{"formula": "O2Si", "sg": "C2", "case": "-3% uniaxial strain along [010], other dimensions held", "xc": "MACE-MPA-0+D3(BJ) (machine-learned potential)", "strain-induced change in total energy [meV atom⁻¹]": 4.474, "uniaxial stress σ (positive in tension) [GPa]": -2.743}
{"formula": "Al2K2O3S", "sg": "R-3m", "xc": "PBE", "calculated electronic band gap [eV]": 2.88}
{"formula": "MgZn3O4", "sg": "Cc", "case": "-1% biaxial strain in the (001) plane", "xc": "LDA", "harmonic average of the effective mass of holes over crystal directions [m₀]": 0.708, "strain-induced change in total energy [meV atom⁻¹]": 1.083, "avg. in-plane stress (+ = tension) [GPa]": -1.520}
{"formula": "Al2S3", "sg": "Cc", "case": "on the lattice of Ga2S3", "lab value": "unstrained Al2S3 (P61): band gap = 4.1 eV", "xc": "rev-vdW-DF2", "calculated electronic band gap [eV]": 2.87}